Computed values

orthorhombic Ta$_2$AsP (Imm2), neutral Li at an interstitial site (Li$_{\mathrm{i}}$), 36 atoms per supercell / r²SCAN / DOS near E$_F$ (about ±0.4 eV): 0.195 states/eV per atom